DFT results

We ran DFT-PBEsol on Al4ZrTi2O12 (R-3) and found that its mixing enthalpy with respect to R-3 Al4Ti3O12 and R-3 Al4Zr3O12 is -25.04 meV/atom.